{"formula": "La2Ca3", "sg": "R-3m", "case": "4 GPa", "xc": "GGA-PBEsol", "remark": "without LO-TO splitting", "top zone-centre optical mode [cm-1]": 183}
{"formula": "ordered InSe0.75S0.25", "sg": "R3m", "case": "ε_[11-20] = -0.5%, uniaxial", "xc": "r²SCAN+D3(BJ)", "lowest q = 0 optical phonon frequency ν_opt (minus sign if imaginary) [cm-1]": 18.10}
{"formula": "ReWS3Se", "sg": "P3m1", "xc": "r²SCAN+D3(BJ)", "DOS near E_F (about ±0.2 eV) [states/eV per atom]": 0.468}
{"formula": "LaCo4Ga", "sg": "Cmmm", "xc": "r²SCAN", "V/N [Å³/atom]": 16}
{"formula": "Hf2TiS6", "sg": "P-3m1", "case": "+1% biaxial strain in the (0001) plane", "xc": "MACE-MPA-0+D3(BJ) (machine-learned potential)", "strain energy [meV per atom]": 2.221, "average in-plane stress (σ_xx + σ_yy)/2 (tensile > 0) [GPa]": 1.676}
{"formula": "AlZn2MgCa", "sg": "I-4m2", "xc": "MACE-MPA-0 (machine-learned potential)", "lowest q = 0 optical phonon frequency ν_opt (minus sign if imaginary) [cm-1]": 94.38}
{"formula": "LuAuGe", "sg": "P63mc", "case": "+2% uniaxial strain along [1-100]", "xc": "r²SCAN", "remark": "doubtful: the average over energy may be far from the value at the Fermi level itself, and can even change the other way", "DOS near E_F (about ±0.2 eV) [states/eV per atom]": 0.157}
{"formula": "ordered Ga0.6In0.4As0.8Sb0.2", "sg": "Cm", "xc": "GGA-PBEsol", "heat of formation [eV/atom]": -0.2}
{"formula": "SnAu2Zn", "sg": "Fm-3m", "xc": "vdW-DF-cx", "remark": "without LO-TO splitting", "top zone-centre optical mode [cm-1]": 117}
{"formula": "Al3P2As", "sg": "P3m1", "xc": "r²SCAN", "V/N [Å³/atom]": 21}
{"formula": "ordered CaLaAgSe0.5S2.5", "sg": "Cm", "xc": "SevenNet-0 (machine-learned potential)", "heat of formation [eV/atom]": -1.6}
{"formula": "CuSrLiF6", "sg": "P312", "xc": "GGA-PBEsol", "maximum spin magnetic moment on a single atom [Bohr magnetons]": 1.129}
{"formula": "Tl2Ga2Se3Te", "sg": "R3m", "case": "+0.8% biaxial strain in the (0001) plane", "xc": "PBE0+SOC", "computed band gap [eV]": 0.8}
{"formula": "MgSrSb", "sg": "I4/mmm", "xc": "SevenNet-0+D3(BJ) (machine-learned potential)", "lowest q = 0 optical phonon frequency ν_opt (minus sign if imaginary) [cm-1]": 41.33}
{"formula": "Ga2AlCo3", "sg": "P-3m1", "xc": "PET-OMAD-S (machine-learned potential)", "incompressibility [GPa]": 182}
{"formula": "PdTa3", "sg": "Cmmm", "xc": "EAM (force field)", "remark": "doubtful: it relaxed to a cell whose proportions differ from the given one's by over 8%", "incompressibility [GPa]": 176}